First-principles data

compound	symmetry	system	method	remark	result
YAl3N4	Cm	Ce on Y's site, an ordered alloy, with the pure elements as reservoirs	r²SCAN with HSE06 band edges	not checked against measurements	defect formation enthalpy with the Fermi energy at midgap 0.66 eV; stable charge state q at midgap E<sub>F</sub> 1 e
clean anatase TiO<sub>2</sub>(001)	-	etch step *TiCl3 + HCl(g) → *TiCl3-Cl + H (on 1 Cl) (HCl splitting its H-Cl bond; once the site has reacted with 3 HCl), 1.28 nm^2 surface supercell	r²SCAN+rVV10	not checked against measurements; a barrierless path may exist; a higher saddle may lie on the way; the saddle covers only a later part of the step; the surface is metastable, as it has a lower form	barrier height measured from the adsorbed state 0.10 eV; relative energy of the transition state, with the separated reactants as zero -0.37 eV; max_(i<j) (E<sub>j</sub> − E<sub>i</sub>) along the reaction path 0.10 eV
amorphous In-Ga-Zn oxide (In:Ga:Zn = 3:1:1)	-	In atom (bonded to 6 O at 2.12 to 2.35 Å), defect-free, quenched sample 6	LAK on r²SCAN geometries	such values missed their lab check, which had only other elements; a learned potential made the glass	¹¹⁵In quadrupolar coupling constant C_Q -74 MHz
H at an interstitial site in amorphous In-Sn-Zn oxide (In:Sn:Zn = 4:1:1 at. ratio)	-	sample #2 (150 atoms), Fermi level at the CBM, relative to ½H<sub>2</sub>	HISS	a learned potential made the glass; the activation energy is too high, to judge by measurements on In-Ga-Zn oxides	E<sub>f</sub> + E<sub>m</sub> (lowest formation energy, long-range migration barrier), q = +1 -0.04 eV
CHOH coadsorbed with acac on Rh(111) (acac preadsorbed at 1.3 nm⁻²)	-	1.57 nm² cell, acac: acetylacetonate	rev-vdW-DF2	-	Bader net charge Q<sub>ads</sub> -0.08 e; change in work function due to adsorption -0.01 eV; highest harmonic vibrational frequency of the adsorbate 2741 cm⁻¹
slab of Ge(111) whose top-layer atoms are each capped with one H	-	etch step (*Ge)SiH2(OH) + HF(g) + H2O(g) → *GeH + H2O(g) + SiH2F(OH)(g) (HF breaking the last Si-Ge back bond, with H2O as the proton's relay), supercell cross-section 1.25 nm²	r²SCAN+rVV10	-	ZPE(TS) − ZPE(adsorbed reactant) 0.03 eV; zero-point energy difference, transition state minus isolated reactants 0.19 eV; zero-point vibrational energy (ZPVE) correction to the coadsorption energy of the two unreacted molecules 0.16 eV; ΔZPE of reaction (isolated reactants to isolated products) 0.01 eV
RuTi	Pm-3m	Na solute, rich limits from the elemental reference phases or the onset of spontaneous vacancy formation, neglecting secondary compound phases	PBEsol on r²SCAN geometries	the same calculation in r2SCAN missed its lab check; this route is in doubt	Ru-rich equilibrium activation enthalpy of diffusion via V_Ru, with its most stable site as the zero of energy 8.76 eV; equilibrium activation energy for diffusion by the Ru vacancy mechanism, relative to its most stable site (Ti-rich limit) 5.13 eV
silver	Fm-3m	self-supporting film (orientation (111), thickness 1.19 nm), slab of 5 atomic layers, ordered N adlayer (6.9 atoms/nm²) on the top surface	PBEsol on rescaled r²SCAN geometries	functionals differ widely on its moments	DOS(E<sub>F</sub>) normalised by the number of atoms in the conductor 0.377 states/(eV atom)
bare MgO(100)	-	ordered monolayer of the sulfonic acid C18H38O3S (R-SO3H → RSO3* + H*, R = octadecyl, H* on a surface anion)	optB88-vdW on rev-vdW-DF2 geometries	this kind of calculation missed its lab check	packing density with the lowest energy per molecule among 3.25, 3.79 and 4.55 4.55 molecules/nm²
amorphous indium gallium zinc oxide with an atomic ratio of In:Ga:Zn = 1:3:6	-	O atom (bonded to 1 In and 3 Zn; 2.95 Å from the defect) at an O vacancy (charge +2; the missing O was bonded to 4 Zn; nearest metals Zn at 2.1 Å, Zn at 2.6 Å, Zn at 2.8 Å, Zn at 2.9 Å and Ga at 3.5 Å)	HSE06 on r²SCAN geometries	such values missed their lab check; a learned potential made the glass	C_Q(¹⁷O) -2.23 MHz
hexagonal boron nitride	-	complex of a hydrogen interstitial defect and boron on the nitrogen site, expt. lattice, Q = +1	r²SCAN	such values missed their lab check, which had only other elements	initial-state B 1s BE shift vs. pristine bulk (one atom, 3.4 Å from defect center) 1.08 eV; mean initial-state B 1s binding energy shift of 2 atoms at 3.7 Å from the defect centre, relative to the pristine crystal 1.10 eV
cubic yttrium oxide	Ia-3	iron substitutional on yttrium, Y site with O coordination number 6 and average bond distance 2.28 Å, supercell moment 4 μB for charge -1, 3 μB for charge -2, metastable atomic arrangement for charge -1	HISS	such values missed their lab check	Franck–Condon shift d<sub>FC</sub> in charge state -1, from the geometry of charge state -2 1.45 eV; Huang-Rhys parameter for charge state -1, from the relaxed geometry of charge state -2 54; 1D effective phonon energy ħΩ, charge -1, -1/-2 CCD 23 meV; 1D effective phonon energy ħΩ, charge -2, -1/-2 CCD 27 meV
Bi/K co-doped perovskite BaTiO<sub>3</sub> (1 Bi_Ba + 1 K_Ba per 8 f.u.)	-	most stable configuration found, fully relaxed (zero stress), space group P4mm, a ≤ b ≤ c in pseudocubic setting, single domain, clamped, 0 K	LDA	the same calculation in r2SCAN+rVV10 missed its lab check; a very soft mode makes the permittivity uncertain along one axis; functionals give different space groups; the cell is polar, so this may be a frozen ferroelectric's response	minimum eigenvalue of the total (electronic + ionic) dielectric tensor 27.0; intermediate principal static dielectric constant 416; maximum static dielectric eigenvalue ε<sub>max</sub> 416
hydroxylated wurtzite ZnO(0001) (5.6 bridging OH/nm²)	-	surface O atom (bonded to Zn, and to C of the adsorbate; accepting an H bond from O; 0.7 Å above the adsorbate-free surface's top heavy atom) beside reacted HCOOH (split into OH (on Zn) and CHO (on O and Zn)), adsorption density 0.92 nm⁻²	HSE06 ΔSCF on r²SCAN+rVV10 geometries	the slab has an unscreened polarization field; the slab's own field lowers the top's lines by roughly 0.2 eV against the substrate's; other products may be lower	O 1s core-level binding energy (CLBE, from the surface's pre-adsorption vacuum level, aligned to one measured peak) 535.63 eV; ΔE<sub>B</sub>(O 1s) relative to the substrate line 2.52 eV
gaseous Ge(OMe)4	-	name: tetramethoxygermane	binary-encounter-Bethe (BEB) theory on G0W0 levels//ωB97X-D3(BJ)	not checked against measurements	ionization rate constant K<sub>iz</sub> for Maxwellian electrons at T<sub>e</sub> = 2 eV 3.1e-16 m³/s; ionization rate constant K<sub>iz</sub> for Maxwellian electrons at T<sub>e</sub> = 3 eV 3.1e-15 m³/s; ionization rate constant K<sub>iz</sub> for Maxwellian electrons at T<sub>e</sub> = 5 eV 2.3e-14 m³/s; ionization rate constant K<sub>iz</sub> for Maxwellian electrons at T<sub>e</sub> = 10 eV 1.3e-13 m³/s
low quartz (silica)	-	complex of a tin substitutional on silicon and a carbon substitutional on silicon, lowest-energy configuration for each charge state	HSE	not checked against measurements	relaxation volume of the defect with charge 0 -20.2 Å³; strain derivative of the formation energy in charge state 0 under tensile biaxial strain in the (001) plane 69 meV/%; rate of change of the formation energy with uniaxial-stress tensile strain along [100], q = 0, lowest value over orientations -7 meV/%; maximum ∂E<sub>form</sub>/∂ε over orientations, uniaxial tension along [100] with lateral relaxation, charge state 0 83 meV/%
gas-phase dissociative ionization e⁻ + SnH3(OSiMe3) → SnH2(OSiMe3)⁺ (rearranged) + H + 2 e⁻	-	-	CCSD(T)//ωB97X-D3(BJ)	not checked against measurements	thermodynamic threshold energy at 0 K 9.61 eV
ferroelectric o-phase (Pca21) Hf<sub>0.5</sub>Zr<sub>0.5</sub>O<sub>2</sub> (001) layer between two grounded Ti-terminated TiN (111) contacts	-	8 cation planes thick, ordered alloy, rock-salt TiN strained to fit the film, abrupt single-domain model, polarization counted from cubic fluorite, with V in place of all the outermost cations and 1/2 O added for each outermost cation at its top interface, polarized toward the top interface, planes counted from the interface that the polarization points away from	r²SCAN+rVV10	not checked against measurements	out-of-plane polar cation–anion displacement in cation layer 2 0.31 Å; out-of-plane polar cation–anion displacement in cation layer 3 0.32 Å; out-of-plane polar cation–anion displacement in cation layer 4 0.33 Å; out-of-plane polar cation–anion displacement in cation layer 5 0.33 Å; out-of-plane polar cation–anion displacement in cation layer 6 0.33 Å; out-of-plane polar cation–anion displacement in cation layer 7 0.33 Å
amorphous oxide of In and Ga in the atomic ratio 1:1	-	O atom (bonded to 2 In and 1 Ga; 3.82 Å from the defect) at an O vacancy holding two H (charge +2; as one H on metal and a hydroxyl; the missing O was bonded to 2 In and 2 Ga; nearest metals Ga at 2.0 Å, In at 2.3 Å, Ga at 2.3 Å, In at 3.0 Å and In at 3.3 Å)	HSE06 on r²SCAN geometries	such values missed their lab check; a learned potential made the glass	C_Q(¹⁷O) 6.23 MHz
monoclinic ZrO2	P21/c	Ca on Zr's site next to interstitial H, charge 0, spin 1/2, about C1 symmetry, nucleus: Zr with 7 O at 2.07 to 2.23 Å, 3.56 Å from the atom with the most spin, mean of 2 alike	r²SCAN on HSE06 geometries	this charge is never the stable one; the isotropic part is numerically unsure by about 3 MHz; the isotropic part lacks core polarization; in a test radical the isotropic part was over 25% off the all-electron value	⁹¹Zr isotropic hyperfine coupling constant 4.37 MHz
Si<sub>0.5</sub>Ge<sub>0.5</sub>(100) with the buckled-dimer p(2×2) reconstruction, originally bare, with an adsorbed Br density of 13.1 atoms nm⁻²	-	removal of one surface atom as SiBr3(g), 1.23 nm^2 surface supercell	RPBE//r²SCAN+rVV10	not checked against measurements; a rebuilt layer, which a real surface needn't reach; an upper bound; one random arrangement of the alloy	ΔE<sub>removal</sub> at the most favorable site found, with any ligands drawn from the surface 0.96 eV
diamond cubic Si	Fd-3m	Au on Si's site next to Sn on Si's site, in its lowest form at each charge	DD-r²SCAN	the spin is unsure	defect relaxation volume in charge state +1 at E<sub>F</sub> = E<sub>VBM</sub> 13.6 Å³; relaxation volume (charge state +1, electron reservoir at the CBM) 10.8 Å³; lowest (most negative or least positive) strain derivative of the formation energy among defect orientations, (001) biaxial tension, charge state +1, Fermi level at the valence band maximum -166 meV/%; max. slope of formation energy vs. (001) biaxial tensile strain across orientational variants of the defect, q = +1, E<sub>F</sub> = VBM 14 meV/%; strain derivative of the defect formation energy for uniaxial stress along [110] (tensile strain positive), charge state +1, E<sub>F</sub> at the VBM, minimum over defect orientations -130 meV/%; strain coefficient of the formation energy (tension positive) for uniaxial loading along [110] with free lateral relaxation, most positive over orientations, charge +1, Fermi level at E<sub>V</sub> 19 meV/%
amorphous oxide of In and Zn in the atomic ratio 1:1	-	Zn atom (with a share of the trapped electrons; neighbours O at 1.95, 1.98 and 2.06 Å; nearest metal In at 2.75 Å; 2.77 Å from the defect) at interstitial H (charge -1; as a hydroxyl; nearest metals Zn at 2.4 Å, Zn at 2.5 Å, Zn at 2.8 Å, Zn at 2.8 Å and Zn at 2.8 Å)	LAK ΔSCF on r²SCAN geometries	not checked against measurements; a learned potential made the glass; it may ionize in a larger cell; metals trap two of the electrons, and in HSE06 such forms are almost never as stable as charge +1; without the cell's charged background, about 0.2 eV higher per unit of positive charge	Zn 2p chemical shift in binding energy, referenced to the average of all Zn sites in the defect-free film -0.23 eV
clean (110) facet of RuAl	-	ordered monolayer of the thiol C11H25NS (R-SH → RS* + ½ H2, R = 11-aminoundecyl)	BEEF-vdW on rev-vdW-DF2 geometries	not checked against measurements; r2SCAN+rVV10's magnetism here may be an artefact; a small difference, which magnifies errors	differential reaction energy per molecule from 3.19 to 3.99 molecules/nm² (negative = favorable) -3.0 eV; differential reaction energy per molecule from 3.99 to 5.32 molecules/nm² (negative = favorable) -1.3 eV